DFT results

We ran rev-vdW-DF2 on r2SCAN+rVV10 geometries on the reaction As-Se + HF → As-F + H-Se of one molecule with one As-Se bond in amorphous As2Se3 (at one 2.41 Å bond picked as typical, with the attacked As bonded to 3 Se, and the leaving Se to 2 As at an angle of 94° to the bond) (remark: not checked against measurements; a learned potential made the glass) and found that its energy of the molecule beside the bond before it reacts (relative to the free gas and the empty glass) is -0.40 eV. When the reaction Si-OH + CH3OH → Si-OCH3 + H2O of one molecule with one Si-OH bond in amorphous SiO2 with one OH group to six Si (modelled as Si36O75H6) (at one 1.62 Å bond picked for a low product, with the attacked Si bonded to 4 O, and the leaving O to 1 H and 1 Si at an angle of 115° to the bond) is calculated with PBE0-D3(BJ) on r2SCAN+rVV10 geometries (remark: not checked against measurements; the glass is a bond-switching model), the energy of the molecule beside the bond before it reacts (relative to the free gas and the empty glass) is -0.63 eV. When the reaction Si-F + H2S → Si-SH + HF of one molecule with one Si-F bond in amorphous Si₃₆F₈O₆₈ representing fluorosilicate glass (SiOF) with 7 at.% F (evaluated at one typical 1.58 Å bond, with the attacked Si centre forming one Si–F bond (1.58 Å) and three Si–O bonds (1.61, 1.61, 1.61 Å), and the displaced F linked to 1 Si) is calculated with PBE0-D3(BJ) on r2SCAN+rVV10 geometries (remark: not checked against measurements; the glass is a bond-switching model), the energy of the molecule beside the bond before it reacts (relative to the free gas and the empty glass) is 0.77 eV. We ran r2SCAN+rVV10 on the reaction Si-CH3 + HBr → Si-Br + CH4 of one molecule with one Si-CH3 bond in methylated silica glass (SiCOH) with equal numbers of methyl groups and Si atoms (simulation cell Si₂₂C₂₂O₃₃H₆₆) (single site chosen for a low-energy transition state: bond length 1.85 Å, Si under attack with 2 O and 2 C neighbors, departing C with 3 H and 1 Si neighbors and angles to the bond of 111°, 111° and 113°) (remark: not checked against measurements; the glass is a bond-switching model) and found that its energy of the molecule beside the bond before it reacts (relative to the free gas and the empty glass) is -0.32 eV. When the reaction Si-Si + NH3 → Si-NH2 + H-Si of one molecule with one Si-Si bond in amorphous SiO_x (x = 1.75) in a supercell of composition Si₄₀O₇₀ (for cleavage of one 2.37 Å bond chosen for its low TS energy, with attack on Si bound to 3 O and 1 Si, the leaving-group Si joined to 3 O and 1 Si at 107°, 110° and 112° to the cleaved bond) is calculated with r2SCAN on r2SCAN+rVV10 geometries (remark: not checked against measurements; the glass is a bond-switching model), the energy of the molecule beside the bond before it reacts (relative to the free gas and the empty glass) is -0.44 eV. When the reaction Se-Se + CH3OH → Se-OCH3 + H-Se of one molecule with one Se-Se bond in GeSe₂ (amorphous) (at one 2.38 Å bond picked for a low transition state, with the attacked Se bonded to 1 Ge and 1 Se, and the leaving Se to 1 Ge and 1 Se at an angle of 96° to the bond) is calculated with r2SCAN+rVV10 (remark: not checked against measurements; a learned potential made the glass; counted from a lower form of the glass), the energy of the molecule beside the bond before it reacts (relative to the free gas and the empty glass) is -0.67 eV. When the reaction Te-O + H2O → Te-OH + H-O of one molecule with one Te-O bond in TeO₂ (amorphous) (for one 2.11 Å Te–O bond chosen for its low-energy transition state, attacked Te coordinated by 4 O, leaving O by 2 Te, Te–O–Te angle 125°) is calculated with PBE0-D3(BJ) on r2SCAN+rVV10 geometries (remark: not checked against measurements; a learned potential made the glass), the energy of the molecule beside the bond before it reacts (relative to the free gas and the empty glass) is -0.52 eV. When the reaction Si-O + H2 → Si-H + H-O of one molecule with one Si-O bond in amorphous ZrSiO4 (at one 1.64 Å bond picked as typical, with the attacked Si bonded to 4 O, and the leaving O to 2 Si at an angle of 120° to the bond) is calculated with r2SCAN+rVV10 (remark: not checked against measurements; a learned potential made the glass; the search is unsure in glasses with a metal), the energy of the molecule beside the bond before it reacts (relative to the free gas and the empty glass) is 0.07 eV. We ran PBE0-D3(BJ) on r2SCAN+rVV10 geometries on the reaction Si-N + H2 → Si-H + H-N of one molecule with one Si-N bond in amorphous Si4O5N2 (at one 1.84 Å bond picked for a low transition state and for a low product, with the attacked Si bonded to 3 O and 1 N, and the leaving N to 3 Si at angles of 110° and 142° to the bond) (remark: not checked against measurements; a learned potential made the glass) and found that its energy of the molecule beside the bond before it reacts (relative to the free gas and the empty glass) is 0.26 eV. We ran PBE0-D3(BJ) on r2SCAN+rVV10 geometries on the reaction Si-N + CH3OH → Si-OCH3 + H-N of one molecule with one Si-N bond in amorphous Si2N2O (at one 1.72 Å bond picked as typical, with the attacked Si bonded to 4 N, and the leaving N to 3 Si at angles of 118° and 128° to the bond) (remark: not checked against measurements; a learned potential made the glass) and found that its energy of the molecule beside the bond before it reacts (relative to the free gas and the empty glass) is 2.48 eV. We ran PBE0-D3(BJ) on r2SCAN+rVV10 geometries on the reaction Si-O + NH3 → Si-NH2 + H-O of one molecule with one Si-O bond in Zn₂SiO₄ (amorphous) (for a representative 1.63 Å bond between the Si under attack (bound to 4 O) and the leaving-group O (bound to 1 Si and 2 Zn, at 124° and 129° to the bond)) (remark: not checked against measurements; a learned potential made the glass; other bonds change too; the search is unsure in glasses with a metal; counted from a lower form of the glass) and found that its energy of the molecule beside the bond before it reacts (relative to the free gas and the empty glass) is 0.31 eV. We ran rev-vdW-DF2 on r2SCAN+rVV10 geometries on the reaction Si-O + HCl → Si-Cl + H-O of one molecule with one Si-O bond in borophosphosilicate glass with a 3:2:14 molar ratio of boron to phosphorus to silicon (model composition Si₂₈B₆P₄O₇₅) (one typical bond, r = 1.6 Å, θ(Si–O–Si) = 138°, nearest neighbors of attacked Si: 4 O, of leaving O: 2 Si) (remark: not checked against measurements; the glass is a bond-switching model) and found that its energy of the molecule beside the bond before it reacts (relative to the free gas and the empty glass) is -0.35 eV. We ran r2SCAN on r2SCAN+rVV10 geometries on the reaction Si-CH3 + H2S → Si-SH + CH4 of one molecule with one Si-CH3 bond in a-SiC:H with 42 at.% H (modeled as Si₄₀C₄₄H₆₀) (at a representative 1.88 Å Si–C bond, with the attacked Si coordinated by 4 C, and the leaving C by 3 H and 1 Si at 106°, 108° and 120° to that bond) (remark: not checked against measurements; the glass is a bond-switching model) and found that its energy of the molecule beside the bond before it reacts (relative to the free gas and the empty glass) is 0.83 eV. When the reaction Si-O + CH3OH → Si-OCH3 + H-O of one molecule with one Si-O bond in porous organosilicate glass (SiCOH) with two methyl groups to three Si (modelled as Si27C18O45H54) (at one 1.64 Å bond picked for a low transition state, with the attacked Si bonded to 3 O and 1 C, and the leaving O to 2 Si at an angle of 128° to the bond) is calculated with rev-vdW-DF2 on r2SCAN+rVV10 geometries (remark: not checked against measurements; the glass is a bond-switching model), the energy of the molecule beside the bond before it reacts (relative to the free gas and the empty glass) is -0.38 eV. When the reaction Ti-O + NH3 → Ti-NH2 + H-O of one molecule with one Ti-O bond in amorphous TiSi2O6 (at one 1.82 Å bond picked for a low transition state, with the attacked Ti bonded to 6 O, and the leaving O to 1 Si and 1 Ti at an angle of 140° to the bond) is calculated with r2SCAN on r2SCAN+rVV10 geometries (remark: not checked against measurements; a learned potential made the glass; other bonds change too; the search is unsure in glasses with a metal), the energy of the molecule beside the bond before it reacts (relative to the free gas and the empty glass) is -0.75 eV. When the reaction P-O + CH3OH → P-OCH3 + H-O of one molecule with one P-O bond in phosphosilicate glass with one P to eight Si (modelled as Si32P4O74) (at one 1.59 Å bond picked for a low product, with the attacked P bonded to 4 O, and the leaving O to 2 P at an angle of 132° to the bond) is calculated with r2SCAN on r2SCAN+rVV10 geometries (remark: not checked against measurements; the glass is a bond-switching model), the energy of the molecule beside the bond before it reacts (relative to the free gas and the empty glass) is 0.24 eV. When the reaction Si-C + HBr → Si-Br + H-C of one molecule with one Si-C bond in non-crystalline silicon oxycarbide containing 9 atom % C but no H (simulation cell Si₄₂C₁₀O₆₄) (at a single Si–C bond (length 1.97 Å) picked for a low-lying product, the Si attacked having 3 O and 1 C bonded and the C leaving having 4 Si, angled 100°, 110° and 111° to the bond) is calculated with r2SCAN on r2SCAN+rVV10 geometries (remark: not checked against measurements; the glass is a bond-switching model), the energy of the molecule beside the bond before it reacts (relative to the free gas and the empty glass) is -0.17 eV. When the reaction Si-O + HF → Si-F + H-O of one molecule with one Si-O bond in CaMgSi₂O₆ (amorphous) (one site chosen for a low-lying TS, bond length 1.62 Å, attacked Si neighbors: 4 O, leaving O neighbors: 1 Si + 2 Mg, angles to the bond: 110°, 120°) is calculated with PBE0-D3(BJ) on r2SCAN+rVV10 geometries (remark: not checked against measurements; a learned potential made the glass; other bonds change too; the search is unsure in glasses with a metal), the energy of the molecule beside the bond before it reacts (relative to the free gas and the empty glass) is -0.42 eV. When the reaction Si-N + HBr → Si-Br + H-N of one molecule with one Si-N bond in Hf₂Si₂O₅N₂ (amorphous) (at one 1.75 Å bond picked for a low transition state and as typical, with the attacked Si bonded to 2 O and 2 N, and the leaving N to 3 Si at angles of 110° and 120° to the bond) is calculated with PBE0-D3(BJ) on r2SCAN+rVV10 geometries (remark: not checked against measurements; a learned potential made the glass; other bonds change too; the search is unsure in glasses with a metal), the energy of the molecule beside the bond before it reacts (relative to the free gas and the empty glass) is 1.28 eV. We ran r2SCAN on r2SCAN+rVV10 geometries on the reaction La-O + CH3OH → La-OCH3 + H-O of one molecule with one La-O bond in La₂Si₂O₇ (amorphous) (at one 2.16 Å bond selected for low transition-state and product energies, attacked La coordinated by 6 O, leaving O by 3 La, La–O–La angles of 127° and 138° to the breaking bond) (remark: not checked against measurements; a learned potential made the glass; other bonds change too; the search is unsure in glasses with a metal; the starting state may be no true minimum) and found that its energy of the molecule beside the bond before it reacts (relative to the free gas and the empty glass) is -0.60 eV. We ran r2SCAN+rVV10 on the reaction Zn-O + NH3 → Zn-NH2 + H-O of one molecule with one Zn-O bond in InGaZnO₄ (amorphous) (for cleavage of one typical 1.97 Å bond between the Zn under attack (bound to 5 O) and the departing O (bound to 1 Zn and 3 In, at 92°, 115° and 139° to that bond)) (remark: not checked against measurements; a learned potential made the glass; other bonds change too; the search is unsure in glasses with a metal) and found that its energy of the molecule beside the bond before it reacts (relative to the free gas and the empty glass) is -0.14 eV. We ran r2SCAN on r2SCAN+rVV10 geometries on the reaction Ge-Ge + HCl → Ge-Cl + H-Ge of one molecule with one Ge-Ge bond in amorphous GeSe (at one 2.5 Å bond picked as typical, with the attacked Ge bonded to 3 Se and 1 Ge, and the leaving Ge to 4 Ge at angles of 82°, 107° and 112° to the bond) (remark: not checked against measurements; a learned potential made the glass) and found that its energy of the molecule beside the bond before it reacts (relative to the free gas and the empty glass) is 0.82 eV. We ran PBE0-D3(BJ) on r2SCAN+rVV10 geometries on the reaction In-O + NH3 → In-NH2 + H-O of one molecule with one In-O bond in amorphous In2O3 (at one 2.16 Å bond picked as typical, with the attacked In bonded to 6 O, and the leaving O to 4 In at angles of 100°, 110° and 127° to the bond) (remark: not checked against measurements; a learned potential made the glass; other bonds change too; the search is unsure in glasses with a metal) and found that its energy of the molecule beside the bond before it reacts (relative to the free gas and the empty glass) is 1.90 eV. We ran rev-vdW-DF2 on r2SCAN+rVV10 geometries on the reaction Si-H + NH3 → Si-NH2 + H2 of one molecule with one Si-H bond in hydrogenated a-Si containing 10 atomic percent hydrogen (represented by H₁₂Si₁₀₈) (single Si–H bond (1.5 Å) chosen for a low TS energy, attacked Si with neighbours H at 1.50, Si at 2.32, Si at 2.36, Si at 2.37 Å, leaving H with 1 Si neighbours) (remark: not checked against measurements; a learned potential made the glass; some cells of the glass have a lower form) and found that its energy of the molecule beside the bond before it reacts (relative to the free gas and the empty glass) is -0.11 eV. We ran rev-vdW-DF2 on r2SCAN+rVV10 geometries on the reaction Sn-O + NH3 → Sn-NH2 + H-O of one molecule with one Sn-O bond in SnO₂ (amorphous) (a single typical 2.07 Å bond between the attacked Sn (bound to 5 O) and the leaving O (bound to 3 Sn, angles to the bond 113° and 128°)) (remark: not checked against measurements; a learned potential made the glass; other bonds change too; the search is unsure in glasses with a metal; includes a lasting rearrangement of the glass) and found that its energy of the molecule beside the bond before it reacts (relative to the free gas and the empty glass) is 2.03 eV. We ran PBE0-D3(BJ) on r2SCAN+rVV10 geometries on the reaction Si-O + NH3 → Si-NH2 + H-O of one molecule with one Si-O bond in amorphous SiO_x (x = 1.5) in a supercell of composition Si₄₄O₆₆ (one site picked for a low-lying product, d(Si–O) = 1.63 Å, ∠Si–O–Si = 153°, attacked Si bound to 4 O, leaving O to 2 Si) (remark: not checked against measurements; the glass is a bond-switching model) and found that its energy of the molecule beside the bond before it reacts (relative to the free gas and the empty glass) is -0.36 eV. We ran r2SCAN on r2SCAN+rVV10 geometries on the reaction Si-H + H2 → Si-H + H2 of one molecule with one Si-H bond in non-crystalline SiCN hydrogenated to 21 at.% H (cell formula Si₄₆N₃₂C₂₆H₂₈) (one representative bond, length 1.46 Å, reacting Si center with 1 H and 3 N neighbors, departing H with 1 Si) (remark: not checked against measurements; the glass is a bond-switching model; this glass's gap and easiest reactions may be those of defects) and found that its energy of the molecule beside the bond before it reacts (relative to the free gas and the empty glass) is 0.21 eV. When the reaction Ti-O + CH3OH → Ti-OCH3 + H-O of one molecule with one Ti-O bond in TiO₂ (amorphous) (a single typical 1.97 Å bond between the attacked Ti (bound to 6 O) and the leaving O (bound to 3 Ti, angles to the bond 102° and 145°)) is calculated with r2SCAN+rVV10 (remark: not checked against measurements; a learned potential made the glass; other bonds change too; the search is unsure in glasses with a metal), the energy of the molecule beside the bond before it reacts (relative to the free gas and the empty glass) is 1.53 eV. We ran r2SCAN on r2SCAN+rVV10 geometries on the reaction B-N + H2S → B-SH + H-N of one molecule with one B-N bond in a-BN (sp²) (at one 1.48 Å bond selected for low transition-state and product energies, attacked B coordinated by 3 N, leaving N by 3 B, B–N–B angles of 102° and 143° to the breaking bond) (remark: not checked against measurements; the glass is a bond-switching model) and found that its energy of the molecule beside the bond before it reacts (relative to the free gas and the empty glass) is -0.12 eV. We ran r2SCAN+rVV10 on the reaction Ge-S + H2 → Ge-H + H-S of one molecule with one Ge-S bond in GeS₂ (amorphous) (one typical bond, r = 2.26 Å, θ(Ge–S–Ge) = 83°, nearest neighbors of attacked Ge: 4 S, of leaving S: 2 Ge) (remark: not checked against measurements; a learned potential made the glass) and found that its energy of the molecule beside the bond before it reacts (relative to the free gas and the empty glass) is -0.05 eV. We ran r2SCAN+rVV10 on the reaction Ta-N + H2S → Ta-SH + H-N of one molecule with one Ta-N bond in amorphous Ta3N5 (at one 2.09 Å bond picked as typical, with the attacked Ta bonded to 5 N, and the leaving N to 4 Ta at angles of 97°, 99° and 148° to the bond) (remark: not checked against measurements; a learned potential made the glass; other bonds change too; the search is unsure in glasses with a metal) and found that its energy of the molecule beside the bond before it reacts (relative to the free gas and the empty glass) is 1.52 eV. When the reaction Si-N + H2S → Si-SH + H-N of one molecule with one Si-N bond in a-SiOCN containing 11 at.% H (Si₄₀O₄₀N₁₈C₁₀H₁₄ cell) (at one 1.74 Å bond picked for a low transition state, with the attacked Si bonded to 1 O, 1 N and 2 C, and the leaving N to 1 H and 2 Si at angles of 113° and 121° to the bond) is calculated with r2SCAN+rVV10 (remark: not checked against measurements; the glass is a bond-switching model), the energy of the molecule beside the bond before it reacts (relative to the free gas and the empty glass) is -0.43 eV.